DFT (PBEsol) gives the (10-10) surface plane of Hf2S (dihafnium sulfide) (P63/mmc) (5.8 Å thick film) a mean nearest-neighbour distance of 2.515 Å, a film thickness (nucleus to nucleus) of 4.431 Å and a shortest nearest-neighbor distance of 2.484 Å.

DFT (PBE) gives the Co_Al defect (next to 6 Al, 1 Cu and 4 Pt) in PtCuAl3 (P-3m1) (1 of 18 replaced) a unit cell dimension a of 4.221 Å, a lattice constant c of 10.19 Å, an average of the 11 shortest interatomic distances from the doping site of 2.732 Å and a change in average atomic volume of -0.313 %.

PBE+D2 predicts that the (0001) surface plane of karelianite (vanadium(III) oxide) (9.5 Å thick film) (remark: doubtful: it includes the strain energy of another functional's geometry) has a γ_surf of 1.88 J/m^2.

r2SCAN meta-GGA predicts that the (110) surface plane of tiemannite (mercury selenide) (17.4 Å thick film) has a γ_surf of 0.18 J/m^2.